First-principles data

| formula | symmetry | case | method | remark | γ_surf [J m⁻²] |
|---|---|---|---|---|---|
| Mn3Pd20P6 | Fm-3m | (100) surface | r²SCAN | - | 1.41 |
| Ti3Zn2Al2 | Cmmm | (061) face | r²SCAN | - | 1.68 |
| DyV2Fe10 | Immm | (130) surface | r²SCAN | - | 2.32 |
| CsZnAuSe2 | Cmme | (010) surface | r²SCAN | may be polar | 0.68 |
| Sr2Hf7O16 | R-3 | (11-23) face | r²SCAN | - | 1.00 |
| NaC10NF14 | P-1 | (011) face | r²SCAN | - | 0.04 |
| η-carbide-type Ti4Cu2O | - | (111) face | r²SCAN | - | 2.09 |
| Ag2InBS4 | I-4 | (101) surface | r²SCAN | - | 0.31 |
| Y4BiTe7 | P-4m2 | (112) surface | r2SCAN+rVV10 | - | 0.48 |
| CaTe2O5 | P21/c | (011) face | r²SCAN | - | 0.41 |
| V5C2 | C2/m | (15-2) surface | r²SCAN | - | 3.07 |
| perovskite LaWN3 | - | (10-14) face | r2SCAN+rVV10 | - | 1.87 |
| ordered InAs0.25P0.75 | Amm2 | (100) face | r²SCAN | - | 0.68 |
| ordered Mg0.5Cd0.5SnP2 | I-4 | (001) face | r2SCAN+rVV10 | - | 0.93 |
| MnAs2O6 | P-31m | (10-11) face | r²SCAN | - | 0.95 |
| LaS2 | Pnma | (010) face | r²SCAN | - | 0.60 |
| La2Fe2Co15 | R-3m | (11-23) face | r²SCAN | - | 1.83 |
| wittichenite-type Cu3SbS3 | - | (001) face | r2SCAN+rVV10 | - | 0.56 |
| W5Ge3 | I4/mcm | (101) face | r²SCAN | - | 1.56 |
| NiAs2O6 | P-31m | (0001) face | r²SCAN | may be polar | 2.08 |
| Ag2CdSnSe3S | Cm | (001) surface | r2SCAN+rVV10 | - | 0.34 |
| Nd2IrAg | P21/m | (20-1) face | r²SCAN | - | 0.91 |
| ZnMoN2 | P63/mmc | (0001) face | r²SCAN | may be polar | 2.28 |
| MAX-phase Hf2SnN | - | (10-11) face | r²SCAN | - | 1.33 |